According to MS-PBEl, La2Fe2Al2C (C2/m, no. 12) (ε_biax = +1.6% in the (001) plane) has an average volume per atom of 19.2 Å³/atom.
At the HSE06 level, MgGa2Te3Se (P1, no. 1) shows a calculated direct band gap of 2.372 eV.
According to LDA, Ba2ZnO3 (Immm, no. 71) has a mean clamped-ion dielectric constant of 5.015 and an orientationally averaged refractive index in the long-wavelength limit of 2.239.
According to r2SCAN+D4, CdHg2Zn2Se5 (R3m, no. 160) (ε_biax = +1.2% in the (0001) plane) has an average volume per atom of 26.6 Å³/atom.